First-principles data

DFT-r2SCAN run on YNbO₃ in Pca2₁ finished: magnetic moment = 0.00 μB per atom
DFT-r2SCAN run on Nb₇C₂ in Pmn2₁ finished: formation energy = -0.36 eV per atom
r²SCANh run on Rb₃Au₃Bi₂ in R-3m finished: volume = 34.6 Å³ per atom
DFT-r2SCAN run on RbNa₂P in Fm-3m, (100) face finished: surface energy = 0.30 J/m²
G₀W₀@r²SCAN, before the exciton run on SrCaSi₂F₁₂ in P2 finished: calculated band gap by G0W0, before the exciton = 12.71 eV
DFT-r2SCAN run on RhOCl in P63mc finished: formation energy = -0.60 eV per atom
r²SCAN+rVV10 run on AgCo₂InTe₆ in P2₁ finished: volume = 26.9 Å³ per atom
DFT-r2SCAN run on K₂AgMg₄Ga₄NOF₂₄ in Pm finished: magnetic moment = 0.00 μB per atom
r²SCAN+U run on Fe2MoO6 in Aea2 finished: largest atomic moment = 3.79 μB, magnetisation = 0.00 T, lead of parallel spins over the best other order = -205 meV per magnetic atom
r²SCAN+rVV10 run on CaMn2P2 in I4/mmm finished: volume = 18.0 Å³ per atom
DFT-r2SCAN run on Sr₃MgTcO₆ in R-3c finished: shear modulus = 66 GPa, Young's modulus = 166 GPa
r²SCAN+U run on Cs₄Na₂Cu₅AlF₂₄ in P-1 finished: magnetic moment = 0.06 μB per atom
DFT-r2SCAN run on CaTaWC in Cmcm finished: formation energy = -0.27 eV per atom
DFT-r2SCAN run on GaPO₄ in P-43m finished: formation energy = -2.06 eV per atom; vs experiment: GaPO4 (trigonal, P3121): formation enthalpy = -1413 kJ/mol, or -2.441 eV/atom
DFT-r2SCAN run on TiWC2 in R-3m (remark: with spin-orbit coupling) finished: energy above competing phases = 112 meV/atom
DFT-r2SCAN run on GdV in P-3m1 finished: formation energy = 0.11 eV per atom
DFT-r2SCAN run on FeNiSbAs in P2₁/m finished: magnetic moment = 0.00 μB per atom
the relaxation of a second structure type (r²SCAN) run on NaSrAs in P4/nmm finished: calculated change of the functional's gap to the half-Heusler form = 0.48 eV, change of volume to the half-Heusler form = 13.5 %
DFT-r2SCAN run on Cu₂ZnO₄ in P2/c finished: density = 5.50 g/cm³, energy above competing phases = 126 meV/atom, cohesive energy = 3.75 eV/atom
r²SCAN+U run on Li₂V₃O₅ in P4₁ finished: largest atomic moment = 1.87 μB, magnetisation = 0.00 T, lead of parallel spins over the best other order = -113 meV per magnetic atom
DFT-r2SCAN run on Sc₃In₂N₅ in P-3m1 finished: density = 6.08 g/cm³, energy above competing phases = 80 meV/atom, cohesive energy = 5.35 eV/atom
DFT-r2SCAN run on Ca₄AuSb₃ in P2₁/m finished: magnetic moment = 0.00 μB per atom
DFT-r2SCAN run on Ti₄Mn₃Fe in Im-3m, (100) face finished: surface energy = 1.83 J/m²
DFT-r2SCAN run on Ca2RuO5 in P-1 finished: volume = 12.4 Å³ per atom
r²SCAN+rVV10 run on Mg₂In₂Te₅ in R-3m, spin-restricted finished: density = 5.24 g/cm³, cohesive energy = 3.06 eV/atom
r²SCAN+rVV10 run on LiY₂ZrON₃ in R3m finished: bulk modulus = 141 GPa
DFT-r2SCAN run on BaB₅O₇N in P2₁ finished: formation energy = -2.53 eV per atom
DFT-r2SCAN run on Y2Zn2O5 in Pca21 finished: formation energy = -2.80 eV per atom
DFT-r2SCAN run on Cr₂WN₃ in P6₃/mmc finished: density = 9.71 g/cm³, energy above competing phases = 43 meV/atom, cohesive energy = 5.58 eV/atom, states at Fermi level = 0.34 per eV per atom
DFT-HSE06 run on Ti₃O₅ in C2/c finished: magnetic moment = 0.00 μB per atom
r²SCAN+rVV10 run on LaAl₃Te₆ in C2/c finished: density = 4.94 g/cm³
r²SCAN+rVV10 run on Sc₂MgGeP₄ in Pc finished: magnetic moment = 0.00 μB per atom